Simulation summary

| Formula | Symmetry | Theory | Remark | Heat of formation [eV/atom] | measured |
|---|---|---|---|---|---|
| monoclinic Mg<sub>2</sub>ZnHg<sub>3</sub>O<sub>6</sub> | C2/m | HSE06 hybrid DFT | doubtful: it includes the strain energy of another functional's geometry | -1.3 | - |
| trigonal RuCoAg<sub>2</sub>Al<sub>6</sub> | P3m1 | GGA-PBEsol | - | -0.3 | - |
| Sn4Se5S3 | Pm | HSE06+D3(BJ) | - | -0.5 | - |
| tetragonal Ga<sub>2</sub>SiSe | I-42d | PBEsol+D3 | - | -0.2 | - |
| ZrNiAs | Cmcm | SCAN+rVV10 | - | -0.6 | - |
| orthorhombic Co<sub>2</sub>Pt<sub>2</sub>Ni | Imm2 | r2SCAN meta-GGA | doubtful: it includes the strain energy of another functional's geometry | -0.1 | - |
| tetragonal Co<sub>3</sub>NiCu<sub>2</sub> | P4mm | GGA-PBEsol | - | 0.1 | - |
| InGa4P3Sb2 | Imm2 | r2SCAN meta-GGA | - | -0.3 | - |
| LuScNb2Si2 | Ima2 | r2SCAN meta-GGA | - | -0.7 | - |
| tetragonal Au<sub>4</sub>CuAg<sub>4</sub> | I-42m | GGA-PBEsol | - | 0.1 | - |
| rhombohedral Mo<sub>3</sub>Rh<sub>2</sub>Cu<sub>3</sub> | R32 | optB88-vdW | doubtful: it includes the strain energy of another functional's geometry | 0.2 | - |
| Zn2SnSiSb4 | I-4 | HSE06 hybrid DFT | doubtful: it includes the strain energy of another functional's geometry | -0.1 | - |
| triclinic SrCdGe<sub>2</sub>As<sub>4</sub> | P1 | DFT-LDA | doubtful: it includes the strain energy of another functional's geometry | -0.3 | - |
| Cd6Si2NF | Fm-3m | LAK | doubtful: it includes the strain energy of another functional's geometry | 0.2 | - |
| orthorhombic PbCdSnSe<sub>3</sub> | Imm2 | HSE06 hybrid DFT | doubtful: it includes the strain energy of another functional's geometry | -0.5 | - |
| monoclinic C<sub>10</sub>H<sub>8</sub>BrSb<sub>3</sub>O<sub>2</sub> | P2<sub>1</sub>/m | HSE06+D3(BJ) | doubtful: it includes the strain energy of another functional's geometry | 0.2 | - |
| monoclinic Ga<sub>2</sub>Sb<sub>2</sub>Se<sub>3</sub>Te<sub>3</sub> | P2/m | PET-OMAD-S (machine-learned potential) | doubtful: it includes the strain energy of another functional's geometry | -0.2 | - |
| trigonal calcium metavanadate | P-31m | GGA-PBEsol | - | -2.6 | CaV2O6 (C2/m): formation enthalpy -2.6824 eV/atom (single crystal, 298 K) |
| monoclinic AgH<sub>4</sub>C<sub>2</sub>N<sub>3</sub>Se<sub>2</sub> | P2<sub>1</sub>/c | HSE06+D3(BJ) | doubtful: it includes the strain energy of another functional's geometry | -0.1 | - |
| KMoOsO6 | P-31c | GGA-PBEsol | doubtful | -1.6 | - |
| tetragonal HfRhIn<sub>5</sub> | P4/mmm | MACE-MPA-0 (machine-learned potential) | - | -0.2 | - |
| Ge4STe3 | R3m | r2SCAN meta-GGA | - | 0.0 | - |
| trigonal Ta<sub>4</sub>Sb<sub>2</sub>AsP | P-3m1 | SevenNet-0 (machine-learned potential) | - | -0.3 | - |
| rhombohedral Eu<sub>3</sub>Bi<sub>2</sub> | R-3c | MACE-MPA-0 (machine-learned potential) | doubtful: it relaxed to a cell whose proportions differ from the given one's by over 8% | -0.7 | - |